First-principles data

1. Ni5Co2SiGe3 [P3m1], +1.8% shear strain between [1-100] and [11-20]: DFT-r2SCAN density of states N(E) averaged over approximately EF ± 0.4 eV 0.640 states/eV per atom, energy relative to the unstrained structure 0.748 meV per atom, shearing stress (τ) 1.104 GPa
2. Cu7 W6 [R-3m, #166]: DFT-PBEsol density of states N(E) averaged over approximately EF ± 0.4 eV 0.720 states/eV per atom, Hill-averaged shear modulus GH 86.45 GPa, modulus of elasticity (Hill average) 233.7 GPa, second-order elastic constant C11 363.1 GPa, second-order elastic constant C12 242.9 GPa, second-order elastic constant C13 171.2 GPa